Computed values

With ωB97M-V/SMD//B3LYP-D4, we obtain for the solution-phase reaction Cl2 + GeH2(GeH3)2 → HCl + GeHCl(GeH3)2 (solvent: water) (undissociated molecules at 1 mol/L in pure water, no explicit solvent) (remark: checked against only a few measurements) a ΔG_rxn at 25 °C of -261.6 kJ mol⁻¹ and a ΔE_rxn (electronic) of -265.4 kJ mol⁻¹. With ωB97M-V/SMD//B3LYP-D4, we obtain for the transformation of Si(OH)3(OSi(OH)3) into SiCl(OH)3 and Si(OH)4 by reaction with HCl under aqueous conditions (undissociated molecules at 1 mol/L in pure water, no explicit solvent) (remark: checked against only a few measurements) a ΔG_rxn at 25 °C of 9.8 kJ mol⁻¹ and a ΔE_rxn (electronic) of 16.4 kJ mol⁻¹. With ωB97M-V/SMD//B3LYP-D4, we obtain for the solution-phase reaction H2O + Si(OH)(AsH2)(SiH3)2 → Si(OH)2(AsH2)(SiH3) + SiH4 (solvent: water) (undissociated molecules at 1 mol/L in pure water, no explicit solvent) (remark: checked against only a few measurements) a ΔG_rxn at 25 °C of -105.9 kJ mol⁻¹ and a ΔE_rxn (electronic) of -90.4 kJ mol⁻¹. Calculations on the transformation of Ti(OH)3(OTiF(OH)2) into TiF(OH)2(OOH) and Ti(OH)4 by reaction with H2O2 under aqueous conditions (undissociated molecules at 1 mol/L in pure water, no explicit solvent) with PBE0-D3(BJ)/SMD//B3LYP-D4 (remark: checked against only a few measurements) yield a ΔG_rxn at 25 °C of 10.9 kJ mol⁻¹. Calculations on the solution-phase reaction CH3C(O)OOH + SiH(OSiH3)3 → CH3COOH + Si(OH)(OSiH3)3 (solvent: water) (undissociated molecules at 1 mol/L in pure water, no explicit solvent) with ωB97M-V/C-PCM//B3LYP-D4 (remark: checked against only a few measurements) yield a ΔG_rxn at 25 °C of -442.2 kJ mol⁻¹. Calculations on the Sn(OH)3(OIn(OH)2(H2O)) → Sn(OH)3(OP(O)(OH)2) step in water (H3PO4 consumed, In(OH)3(H2O) produced) (undissociated molecules at 1 mol/L in pure water, no explicit solvent) with LC-ωPBE-D3(BJ)/SMD//B3LYP-D4 (remark: checked against only a few measurements) yield a ΔG_rxn at 25 °C of -6.5 kJ mol⁻¹. Calculations on the aqueous reaction H3PO4 + Si(OH)3(OGe(OH)3) → P(O)(OH)2(OGe(OH)3) + Si(OH)4 (undissociated molecules at 1 mol/L in pure water, no explicit solvent) with r2SCAN-D4/SMD//B3LYP-D4 (remark: checked against only a few measurements) yield a ΔG_rxn at 25 °C of 2.1 kJ mol⁻¹. Calculations on the solution-phase reaction H2O + Si(OH)2(SiH3)2 → Si(OH)3(SiH3) + SiH4 (solvent: water) (undissociated molecules at 1 mol/L in pure water, no explicit solvent) with PBE0-D3(BJ)/SMD//B3LYP-D4 (remark: checked against only a few measurements) yield a ΔG_rxn at 25 °C of -106.6 kJ mol⁻¹. With DLPNO-CCSD(T)/CBS//B3LYP-D4 plus ωB97M-V/SMD solvation, we obtain for the solution-phase reaction NH3 + GeH2(GeH3)2 → GeH4 + GeH2(NH2)(GeH3) (solvent: water) (undissociated molecules at 1 mol/L in pure water, no explicit solvent) (remark: checked against only a few measurements) a ΔG_rxn at 25 °C of 40.4 kJ mol⁻¹. With LC-ωPBE-D3(BJ)/SMD//B3LYP-D4, we obtain for the aqueous reaction H2O + H16GeSi9 (SMILES [SiH2]1[SiH]2[SiH2][SiH]3[SiH2][SiH]1[SiH2][SiH]([SiH2]2)[GeH2]3) → H18GeOSi9 (SMILES O[SiH]1[SiH2][SiH]2[SiH2][SiH]([GeH3])[SiH2][SiH]([SiH2]1)[SiH2]2) (undissociated molecules at 1 mol/L in pure water, no explicit solvent) (remark: checked against only a few measurements) a ΔG_rxn at 25 °C of 1.2 kJ mol⁻¹. Calculations on the aqueous reaction H2O + Si(SiH3)3(SiH2OH) → SiH2(OH)2 + SiH(SiH3)3 (undissociated molecules at 1 mol/L in pure water, no explicit solvent) with ωB97M-V/SMD//B3LYP-D4 (remark: checked against only a few measurements) yield a ΔG_rxn at 25 °C of -104.3 kJ mol⁻¹ and a ΔE_rxn (electronic) of -84.9 kJ mol⁻¹. With PBE0-D3(BJ)/SMD//B3LYP-D4, we obtain for the reaction between NH2OH and Ga(OH)2(NHGa(OH)2(H2O))(H2O) in water yielding Ga(OH)2(ONH2)(H2O) and Ga(OH)2(NH2)(H2O) (undissociated molecules at 1 mol/L in pure water, no explicit solvent) (remark: checked against only a few measurements) a ΔG_rxn at 25 °C of -32.9 kJ mol⁻¹.